Calculated properties

We ran r2SCAN + transition-state theory with a kT/h prefactor on oxygen vacancy near the interface of silicon (001) with Si₄O₅N₂ (1.3 Å into the Si from interface 2, total charge 0, reaction: Si-Si + H2 → Si-H + H-Si) (remark: one path at one site in one model; not checked against measurements) and found that its log10 of the zero-point-energy-corrected forward reaction frequency in Hz (s⁻¹) at 125 °C is 1.1, its log10 of the zero-point-energy-corrected forward reaction frequency in Hz (s⁻¹) at 400 °C is 6.1, its log10 of the reverse-reaction rate per second with zero-point vibrational energy correction, 125 °C is -4.1 and its log10 of the reverse-reaction rate per second with zero-point vibrational energy correction, 400 °C is 3.1.
We ran LC-ωPBE + transition-state theory with a kT/h prefactor on a near-interface Ge dangling bond with two Si and one Ge back-bonds at SiO₂ on strain-relaxed Si₀.₇₅Ge₀.₂₅(001) (0.9 Å into the Si0.75Ge0.25 from interface 1, total charge 0, reaction: Ge• + HF → Ge-F + H) (remark: one path at one site in one model; the released atom ends up bonded, not free; not checked against measurements) and found that its log10 of the zero-point-energy-corrected forward reaction frequency in Hz (s⁻¹) at 125 °C is -5.2 and its log10 of the zero-point-energy-corrected forward reaction frequency in Hz (s⁻¹) at 400 °C is 2.5.
When near-interface V_O in a HfO₂/SiO₂/Si(110) heterostructure (2.0 Å into the amorphous SiO2 from interface 3, the second interface of SiO2 with HfO2, total charge +1, reaction: H in the O vacancy → the vacancy + H on a nearby anion) is calculated with r2SCAN + transition-state theory with a kT/h prefactor (remark: one path at one site in one model; not checked against measurements), the log10 of the zero-point-energy-corrected forward reaction frequency in Hz (s⁻¹) at 125 °C is -21.0 and the log10 of the zero-point-energy-corrected forward reaction frequency in Hz (s⁻¹) at 400 °C is -6.9.
When an O_3≡Si• defect near the SiO₂/Si(111) interface (model 2) (1.2 Å into the amorphous SiO2 from interface 1, total charge 0, reaction: Si• + H2 → Si-H + H) is calculated with HISS + transition-state theory with a kT/h prefactor (remark: one path at one site in one model; the same calculation in HSE06 missed its lab check), the log10 of the zero-point-energy-corrected forward reaction frequency in Hz (s⁻¹) at 125 °C is 8.9, the log10 of the zero-point-energy-corrected forward reaction frequency in Hz (s⁻¹) at 400 °C is 10.8, the log10 of the reverse-reaction rate per second with zero-point vibrational energy correction, 125 °C is 10.7 and the log10 of the reverse-reaction rate per second with zero-point vibrational energy correction, 400 °C is 11.8.